Calculated properties

[DFT-r2SCAN] amorphous indium-zinc oxide (1:2 In:Zn), O atom (bonded to 1 In and 3 Zn; 3.09 Å from the defect) at interstitial H (charge +1; as a hydroxyl; nearest metals Zn at 2.4 Å, Zn at 2.4 Å, Zn at 2.5 Å, Zn at 2.6 Å and In at 2.8 Å) (remark: such values missed their lab check; a learned potential made the glass): C_Q (e²qQ/h) of ¹⁷O = 3.33 MHz, ηQ = 0.46
[r2SCAN with semicore states] amorphous indium-gallium oxide (1:5 In:Ga), O atom (bonded to 1 In and 2 Ga at 1.82 to 2.14 Å), sample 8, generated by quenching, no defect introduced (remark: such values missed their lab check; a learned potential made the glass): C_Q (e²qQ/h) of ¹⁷O = 5.37 MHz
[DFT-r2SCAN] amorphous indium-gallium oxide (1:2 In:Ga), O atom (bonded to 1 In and 2 Ga; 1.56 Å from the defect) at interstitial H (charge -1; as a hydroxyl; nearest metals Ga at 2.4 Å, Ga at 2.5 Å, Ga at 2.6 Å, Ga at 2.6 Å and In at 2.8 Å) (remark: such values missed their lab check; a learned potential made the glass; metals trap two of the electrons, and in HSE06 such forms are almost never as stable as charge +1; includes a lasting rearrangement of the glass): C_Q (e²qQ/h) of ¹⁷O = 4.35 MHz, ηQ = 0.47
[DFT-r2SCAN] In-Ga-Zn oxide (amorphous, 4:1:1 metal atomic ratio), O atom (bonded to 2 In and 1 Zn; 3.52 Å from the defect) at interstitial H (charge -1; as H on metal; nearest metals Ga at 1.6 Å, In at 2.0 Å, In at 3.1 Å, In at 3.3 Å and In at 3.4 Å) (remark: such values missed their lab check; a learned potential made the glass; usually not the lowest form at this charge; includes a lasting rearrangement of the glass): C_Q (e²qQ/h) of ¹⁷O = 5.30 MHz, ηQ = 0.61
[LAK on r2SCAN geometries] amorphous In-Zn oxide (In:Zn = 2:1), O atom (bonded to 4 In at 2.10 to 2.35 Å), defect-free, quenched sample 6 (remark: such values missed their lab check; a learned potential made the glass): C_Q (e²qQ/h) of ¹⁷O = 2.89 MHz
[HSE06 on r2SCAN geometries] amorphous indium-gallium oxide (2:1 In:Ga), O atom (bonded to 1 In and 2 Ga; 2.95 Å from the defect) at interstitial H (charge +1; as a hydroxyl; nearest metals Ga at 2.2 Å, Ga at 2.5 Å, In at 2.7 Å, In at 2.8 Å and Ga at 2.8 Å) (remark: such values missed their lab check; a learned potential made the glass): C_Q (e²qQ/h) of ¹⁷O = 6.45 MHz
[r2SCAN with semicore states] amorphous Ga-Zn oxide (Ga:Zn = 1:1), O atom (bonded to 3 Ga and 1 Zn at 1.83 to 2.20 Å), defect-free, quenched sample 6 (remark: such values missed their lab check; a learned potential made the glass): C_Q (e²qQ/h) of ¹⁷O = -3.12 MHz
[HSE06 on r2SCAN geometries] amorphous indium-gallium oxide (3:1 In:Ga), O atom (bonded to 1 In and 2 Ga; 3.98 Å from the defect) at an O vacancy holding two H (charge 0; as two H on metals; the missing O was bonded to 3 In and 1 Ga; nearest metals In at 2.1 Å, Ga at 2.2 Å, In at 2.3 Å, In at 2.4 Å and In at 3.3 Å) (remark: such values missed their lab check; a learned potential made the glass): C_Q (e²qQ/h) of ¹⁷O = 4.49 MHz
[HSE06 on r2SCAN geometries] In-Ga-Zn oxide (amorphous, 10:1:1 metal atomic ratio), O atom (bonded to 3 In and 1 Zn; 3.94 Å from the defect) at interstitial H (charge -1; as H on metal; nearest metals In at 1.8 Å, In at 2.6 Å, In at 2.9 Å, In at 3.0 Å and In at 3.1 Å) (remark: such values missed their lab check; a learned potential made the glass; the structure isn't a minimum in HSE06; usually not the lowest form at this charge): C_Q (e²qQ/h) of ¹⁷O = -1.00 MHz
[DFT-r2SCAN] amorphous gallium-zinc oxide (2:1 Ga:Zn), O atom (bonded to 2 Ga and 1 Zn; 3.91 Å from the defect) at interstitial H (charge -1; as a hydroxyl; nearest metals Ga at 2.4 Å, Zn at 2.5 Å, Zn at 2.6 Å, Zn at 2.6 Å and Ga at 2.7 Å) (remark: such values missed their lab check; a learned potential made the glass; metals trap two of the electrons; includes a lasting rearrangement of the glass): C_Q (e²qQ/h) of ¹⁷O = 5.49 MHz, ηQ = 0.66
[LAK on r2SCAN geometries] In-Ga-Zn oxide (amorphous, 3:1:1 metal atomic ratio), O atom (neighbours Zn at 2.06 Å (which has 4 O), In at 2.14 Å (6 O), In at 2.20 Å (5 O), In at 2.22 Å (5 O); 2.68 Å from the defect) at an O vacancy (charge +2; the missing O was bonded to 2 In and 2 Zn; nearest metals Zn at 2.2 Å, In at 2.5 Å, Zn at 2.6 Å, In at 2.7 Å and Zn at 3.6 Å) (remark: such values missed their lab check; a learned potential made the glass; the sign means little, as η is near 1): C_Q (e²qQ/h) of ¹⁷O = 1.12 MHz, ηQ = 0.95
[r2SCAN with semicore states] amorphous In-Ga-Zn oxide (In:Ga:Zn = 1:4:1), O atom (bonded to 3 Ga at 1.86 to 1.96 Å), defect-free, quenched sample 5 (remark: such values missed their lab check; a learned potential made the glass): C_Q (e²qQ/h) of ¹⁷O = 6.10 MHz
[HSE06 on r2SCAN geometries] amorphous indium-gallium oxide (1:1 In:Ga), O atom (bonded to 2 In and 1 Ga; 3.00 Å from the defect) at an O vacancy with one H 3.0 Å away (charge +1; as H on metal; the missing O was bonded to 2 In and 2 Ga; the metals nearest to the vacant site are In at 2.2 Å, Ga at 2.4 Å, Ga at 2.4 Å, In at 2.8 Å and Ga at 3.4 Å) (remark: such values missed their lab check; a learned potential made the glass): C_Q (e²qQ/h) of ¹⁷O = 6.25 MHz
[LAK on r2SCAN geometries] amorphous gallium-zinc oxide (1:2 Ga:Zn), O atom (bonded to 1 Ga and 3 Zn; 3.43 Å from the defect) at an O vacancy holding one H (charge +1; as H on metal; the missing O was bonded to 2 Ga and 1 Zn; nearest metals Ga at 2.1 Å, Zn at 2.3 Å, Ga at 2.4 Å, Ga at 3.0 Å and Zn at 3.2 Å) (remark: such values missed their lab check; a learned potential made the glass; includes a lasting rearrangement of the glass): C_Q (e²qQ/h) of ¹⁷O = 3.37 MHz
[HSE06 on r2SCAN geometries] In-Ga-Zn oxide (amorphous, 3:2:1 metal atomic ratio), O atom (bonded to 2 In, 1 Ga and 1 Zn; 2.50 Å from the defect) at interstitial H (charge -1; as H on metal; nearest metals Ga at 1.7 Å, Ga at 1.9 Å, Ga at 2.8 Å, Ga at 2.9 Å and In at 3.3 Å) (remark: such values missed their lab check; a learned potential made the glass; usually not the lowest form at this charge): C_Q (e²qQ/h) of ¹⁷O = -2.18 MHz
[LAK on r2SCAN geometries] amorphous indium-zinc oxide (1:5 In:Zn), O atom (bonded to 4 Zn; 3.78 Å from the defect) at interstitial H (charge +1; as a hydroxyl; nearest metals Zn at 2.2 Å, Zn at 2.4 Å, Zn at 2.5 Å, Zn at 2.6 Å and Zn at 3.0 Å) (remark: such values missed their lab check; a learned potential made the glass; includes a lasting rearrangement of the glass): C_Q (e²qQ/h) of ¹⁷O = 0.80 MHz
[HSE06 on r2SCAN geometries] amorphous gallium-zinc oxide (5:1 Ga:Zn), O atom (bonded to 3 Ga; 3.71 Å from the defect) at an O vacancy holding one H (charge +1; as H on metal; the missing O was bonded to 3 Ga; nearest metals Ga at 1.8 Å, Ga at 2.1 Å, Ga at 2.9 Å, Ga at 3.1 Å and Ga at 3.7 Å) (remark: such values missed their lab check; a learned potential made the glass; includes a lasting rearrangement of the glass): C_Q (e²qQ/h) of ¹⁷O = 6.61 MHz
[HSE06 on r2SCAN geometries] amorphous form of Ga₂O₃, O atom (bonded to 3 Ga; 2.73 Å from the defect) at an O vacancy with one H 2.1 Å away (charge -1; as H on metal; the missing O was bonded to 3 Ga; the metals nearest to the vacant site are Ga at 1.4 Å, Ga at 1.6 Å, Ga at 2.2 Å, Ga at 3.2 Å and Ga at 3.6 Å) (remark: such values missed their lab check; a learned potential made the glass; metals trap two of the electrons): C_Q (e²qQ/h) of ¹⁷O = 6.08 MHz
[LAK on r2SCAN geometries] amorphous InGaZnO4, O atom (bonded to 3 In and 1 Ga; 3.32 Å from the defect) at an O vacancy holding one H (charge -1; as H on metal; the missing O was bonded to 3 In and 1 Zn; nearest metals In at 1.7 Å, Zn at 1.7 Å, In at 2.1 Å, In at 2.5 Å and Ga at 3.6 Å) (remark: such values missed their lab check; a learned potential made the glass; it may ionize in a larger cell; metals trap two of the electrons, and in HSE06 such forms are almost never as stable as charge +1): C_Q (e²qQ/h) of ¹⁷O = 1.90 MHz
[DFT-r2SCAN] In-Ga-Zn oxide (amorphous, 2:3:1 metal atomic ratio), O atom (neighbours Ga at 1.85 Å (which has 4 O), In at 2.19 Å (6 O), In at 2.43 Å (5 O), In at 2.50 Å (6 O); 2.85 Å from the defect) at interstitial H (charge -1; as H on metal; nearest metals In at 1.7 Å, In at 3.0 Å, Ga at 3.1 Å, Ga at 3.3 Å and Ga at 3.6 Å) (remark: such values missed their lab check; a learned potential made the glass; usually not the lowest form at this charge): C_Q (e²qQ/h) of ¹⁷O = 3.44 MHz, ηQ = 0.68
[LAK on r2SCAN geometries] In-Ga-Zn oxide (amorphous, 2:1:3 metal atomic ratio), O atom (bonded to 1 In and 2 Ga; 3.04 Å from the defect) at an O vacancy (charge 0; the missing O was bonded to 1 Ga and 3 Zn; nearest metals Ga at 1.6 Å, Zn at 1.7 Å, Zn at 1.9 Å, Zn at 2.4 Å and Zn at 3.4 Å) (remark: such values missed their lab check; a learned potential made the glass): C_Q (e²qQ/h) of ¹⁷O = 3.66 MHz
[HSE06 on r2SCAN geometries] In-Ga-Zn oxide (amorphous, 1:2:1 metal atomic ratio), O atom (bonded to 1 In and 2 Ga; 3.06 Å from the defect) at an O vacancy holding two H (charge +2; as one H on metal and a hydroxyl; the missing O was bonded to 2 Ga and 1 Zn; nearest metals Ga at 1.6 Å, Zn at 2.7 Å, Ga at 2.8 Å, Ga at 2.8 Å and Ga at 3.1 Å) (remark: such values missed their lab check; a learned potential made the glass): C_Q (e²qQ/h) of ¹⁷O = 5.03 MHz
[HSE06 on r2SCAN geometries] In-Ga-Zn oxide (amorphous, 2:1:2 metal atomic ratio), O atom (bonded to 2 In and 1 Ga; 2.76 Å from the defect) at an O vacancy with one H 2.9 Å away (charge -1; as H on metal; the missing O was bonded to 2 Ga and 1 Zn; the metals nearest to the vacant site are In at 2.1 Å, In at 2.1 Å, Zn at 2.2 Å, Zn at 3.3 Å and Ga at 3.4 Å) (remark: such values missed their lab check; a learned potential made the glass; it may ionize in a larger cell; metals trap two of the electrons, and in HSE06 such forms are almost never as stable as charge +1; includes a lasting rearrangement of the glass): C_Q (e²qQ/h) of ¹⁷O = 6.24 MHz
[HSE06 on r2SCAN geometries] amorphous gallium-zinc oxide (1:5 Ga:Zn), O atom (bonded to 1 Ga and 2 Zn; 3.76 Å from the defect) at an O vacancy holding one H (charge +1; as H on metal; the missing O was bonded to 1 Ga and 3 Zn; nearest metals Zn at 1.9 Å, Ga at 2.0 Å, Zn at 2.0 Å, Zn at 2.4 Å and Zn at 3.1 Å) (remark: such values missed their lab check; a learned potential made the glass): C_Q (e²qQ/h) of ¹⁷O = 5.42 MHz
[LAK on r2SCAN geometries] amorphous indium-zinc oxide (5:1 In:Zn), O atom (bonded to 2 In and 2 Zn at 2.08 to 2.36 Å), sample 3, generated by quenching, no defect introduced (remark: such values missed their lab check; a learned potential made the glass): C_Q (e²qQ/h) of ¹⁷O = -2.64 MHz
[r2SCAN with semicore states] amorphous In-Zn oxide (In:Zn = 1:1), O atom (bonded to 3 Zn at 1.91 to 1.95 Å), defect-free, quenched sample 5 (remark: such values missed their lab check; a learned potential made the glass): C_Q (e²qQ/h) of ¹⁷O = -3.84 MHz